DFT results

initially bare Ge(100), with buckled dimers (p(2×2)), after adsorbing 1.6 N per nm², reaction N(g) → N(surface), 1.28 nm² cell
functional: rev-vdW-DF2//r²SCAN+rVV10
remark: r2SCAN+rVV10 missed its lab check on metals; a rebuilt layer, which a real surface needn't reach
ΔEr averaged over coverage from 0 to this value: -4.92 eV

dysprosium-doped tetragonal ZrO2 (space group P42/nmc) with Dy on 6.25% of its cation sites and compensating vacancies on 1.56% of its O sites, stress-free, Zr30Dy2O63 SQS supercell, one configuration
functional: r²SCAN+rVV10
effective coordination number of dysprosium: 7.7
average bond distance of Dy to its bonded neighbors: 2.325 Å
effective coordination number of zirconium: 6.8
average bond distance of Zr to its bonded neighbors: 2.158 Å
effective coordination number of oxygen: 3.4
average bond distance of O to its bonded neighbors: 2.167 Å

an O vacancy near the interface of amorphous HfO2 on amorphous Al2O3, 4.1 Å into the amorphous HfO2 from interface 2, at a site bonded to 3 Hf
functional: HISS
remark: one site in one model; shallow levels aren't counted; a lower structure may be missing
stable charge state at the VBM of amorphous HfO2: 2 e
equilibrium charge state at EF = EC in a-HfO2: 0.00 e

gas-phase insertion NbH3Cp2 + SiH2 → NbH2(SiH3)Cp2
functional: r²SCAN-D4//ωB97X-D3(BJ)
remark: the same calculation in ωB97M-V missed its lab check on transition metals' reaction enthalpies
298 K reaction enthalpy: -288.8 kJ/mol

iridium (Ir) (space group Fm-3m), pair of carbon and hydrogen interstitials, 108-atom host supercell
functional: PBEsol on rescaled r²SCAN geometries
remark: not checked against measurements
maximum binding energy among the configurations examined (attraction positive): -0.018 eV

amorphous SiO2 slab terminated with OH at an areal density of 4.1 nm⁻², etch step (*O)3SiF + H2O(g) + H2O(g) → (*O)2SiF(OH) + *OH + H2O(g) (H2O breaking the Si-O back bond, with a second H2O as the proton's relay), Si center, neighbors before reaction F (1.58 Å), O (1.60 Å), O (1.61 Å) and O (1.63 Å), scission of the 1.61 Å bond, 1.45 nm² cell
functional: transition-state theory on HSE06-D3(BJ)//r²SCAN+rVV10
remark: r2SCAN+rVV10 missed its lab check on barriers; a higher saddle may lie on the way; one patch of a glass that a learned potential made; one site of one small amorphous model; other bonds change too; the reference surface relaxed to a lower form; the surface is metastable, as it has a lower form
log₁₀[k(25 °C)/s⁻¹] for reaction from the adsorbed complex: -4.3
log₁₀[k(250 °C)/s⁻¹] for reaction from the adsorbed complex: 1.6
log₁₀[k(600 °C)/s⁻¹] for reaction from the adsorbed complex: 4.5

interstitial H near the interface of amorphous HfO2 on amorphous InGa3Zn2O8, 3.3 Å into the amorphous InGa3Zn2O8 from interface 2, bonded to 1 O at charge +1, bonded to 1 O at charge -1, Fermi level at the VBM of amorphous InGa3Zn2O8, against H2 molecules
functional: HISS
remark: one site in one model; includes a wider rearrangement of the stack; not converged with the cell's size; its depth differs with its charge; not checked against measurements
E_form(q = +1): -4.19 eV

gas-phase dissociative electron attachment e⁻ + Si(OH)(OtBu) → Si(OtBu) + OH⁻
functional: CCSD(T)//ωB97X-D3(BJ)
remark: not checked against measurements
thermodynamic threshold energy at 0 K: 3.55 eV

Li2CdPb (space group F-43m), r2SCAN-optimized geometry
functional: r²SCAN with spin–orbit coupling
remark: the lattice has imaginary phonons at 295 K in one or more functionals
⟨vF⟩: 7.35 ×10⁵ m/s

corundum (alumina), C interstitial (C_i), total magnetic moment 0 μB for q = +4 and 1 μB for q = +3, metastable configuration at q = +4
functional: DD-r²SCAN
remark: the same atoms are lower as another defect; an unsure charge correction; such values missed their lab check
emission FWHM at 0 K for electron capture in charge state +4: 0.91 eV

H/Si(111) at a coverage of one H on every top-layer Si atom, etch step (*Si)3Si• + NF3(g) → (*Si)3SiF + NF2(g) (the dangling bond taking F from NF3), 1.15 nm² slab model
functional: r²SCAN+rVV10
ΔZPE‡ (relative to the adsorbed state): -0.05 eV
change in zero-point energy from the separated reactants to the transition state: -0.03 eV
ZPE correction to E_ads (before reaction): 0.01 eV
zero-point contribution to ΔE_rxn from separated reactants to separated products: -0.04 eV

GaN(10-10), with one F on each top Ga and one H on each top N, band of the bend of NH bonded to three Ga (12 modes per cell), 1.0 nm² cell
functional: DFT-PBEsol
remark: not checked against measurements; rough, from few k-points
per-cell infrared absorption intensity summed over x and y in the surface plane: 1600 km/mol